Calculated properties

r2SCAN predicts that tetragonal Ga2O6Sr3 in I4/mmm has a G of 61 GPa and an E of 158 GPa.

r2SCAN+U predicts that Fe2TiO5 in Cmcm has a G of 73 GPa and an E of 193 GPa.

r2SCAN gives Nb5W4 in I4/mmm a G of 69 GPa and an E of 187 GPa.

r2SCAN predicts that Sr2PbO4 in Pbam has a G of 50 GPa and an E of 128 GPa.

r2SCAN+U gives rhombohedral B2CoO6Sn in R-3 a G of 82 GPa and an E of 213 GPa.

r2SCAN predicts that tetragonal Ga3Ni12Sn in P4/mmm has a G of 90 GPa and an E of 236 GPa.

r2SCAN predicts that orthorhombic AsHf3N in Cmcm has a G of 104 GPa and an E of 262 GPa.

r2SCAN predicts that rhombohedral CsO3Pd2 in R-3m has a G of 27 GPa and an E of 71 GPa.

r2SCAN predicts that rhombohedral C2N3Ti8 in R-3m has a G of 116 GPa and an E of 291 GPa.

r2SCAN+U predicts that monoclinic O3SiV in C2/c has a G of 79 GPa and an E of 202 GPa.

r2SCAN gives orthorhombic AsGaSc2 in Cmcm a G of 53 GPa and an E of 131 GPa.

r2SCAN+U gives triclinic CrF6Pd in P-1 a G of 33 GPa and an E of 81 GPa.

r2SCAN+rVV10 predicts that monoclinic AlO9V3 in C2/c has a G of 34 GPa and an E of 82 GPa.

r2SCAN predicts that orthorhombic CoErRu in Imma has a G of 43 GPa and an E of 116 GPa.

r2SCAN+rVV10 predicts that YZnSn in P63/mmc has a G of 34 GPa and an E of 86 GPa.

r2SCAN predicts that ZrTiZn2 in P4/mmm has a G of 57 GPa and an E of 148 GPa.

r2SCAN+rVV10 predicts that tetragonal Bi4Sc5Te in I4/m has a G of 39 GPa and an E of 99 GPa.

r2SCAN gives orthorhombic Ga5Ni2Y in Immm a G of 53 GPa and an E of 137 GPa.

r2SCAN+rVV10 gives olivine-type Ca2GeS4 a G of 20 GPa and an E of 51 GPa.

r2SCAN gives Sr2GeS4 in Ama2 a G of 19 GPa and an E of 49 GPa.

r2SCAN predicts that rhombohedral CaNi3 in R-3m has a G of 54 GPa and an E of 140 GPa.

r2SCAN+D4 predicts that monoclinic Mo5Ti in C2/m has a G of 105 GPa and an E of 275 GPa.

r2SCAN predicts that trigonal Fe5Sn in P-3m1 has a G of 56 GPa and an E of 149 GPa.

r2SCAN+rVV10 predicts that tetragonal Nd2Sb in I4/mmm has a G of 36 GPa and an E of 90 GPa.

r2SCAN gives hexagonal CCaFKO3 in P-6m2 a G of 31 GPa and an E of 80 GPa.

r2SCAN+rVV10 gives tetragonal AgSe5Sn4 in I4/m a G of 23 GPa and an E of 60 GPa.

PBEsol predicts that orthorhombic Al2C3Th2 in Pnnm has a G of 109 GPa and an E of 263 GPa.

r2SCAN gives cubic LaPd3S4 in Pm-3n a G of 36 GPa and an E of 97 GPa.

PBEsol predicts that trigonal Be2Ni3Si in P-3m1 has a G of 75 GPa and an E of 200 GPa.

r2SCAN+rVV10 predicts that MgAlBO4 in Pnma has a G of 124 GPa and an E of 304 GPa.

r2SCAN predicts that Ga4GeSb2Te in I-42m has a G of 34 GPa and an E of 84 GPa.

r2SCAN+rVV10 predicts that tetragonal GeHfO4 in I4_1/amd has a G of 96 GPa and an E of 252 GPa.